crystal  space group  system  method  average volume per atom [Å³ per atom]
HfZr₂Cr  Pmmm  -3% biaxial strain in the (010) plane  PBEsol  18.7